Within harmonic transition-state theory on r²SCAN+rVV10//rev-vdW-DF2, conversion of the ring substituent C(C)(CH) to C(C)2 in adsorbed cyclo[C(C(C)(CH))CCC(CH3)(O)CHCH], with release of H* onto Ru(10-11) (remark: the same calculation in rev-vdW-DF2 missed its lab check on barriers) is found to have a log10 k_fwd (s⁻¹) at 200 °C of 4.7, a log10 k_fwd (s⁻¹) at 300 °C of 6.2, a log10 k_fwd (s⁻¹) at 400 °C of 7.3 and a log10 of the reverse rate constant in s⁻¹ at 300 °C, per site at unit coverages of 6.8.